DFT results

Pd4Ni [I4/mmm]; MACE-MPA-0 (machine-learned potential) (remark: without LO-TO splitting); highest optical phonon frequency at Γ 220 cm⁻¹